Calculated properties

* indium metal in P63/mmc, (10-10) facet, 5.7 Å film: optB88-vdW mean density of states in a window of roughly ±0.2 eV centred on EF 0.488 states/eV per atom
* BaSi2, (11-20) film, about 10 Å thick, with Sc for the outermost Ba: GGA-PBEsol mean density of states in a window of roughly ±0.2 eV centred on EF 0.504 states/eV per atom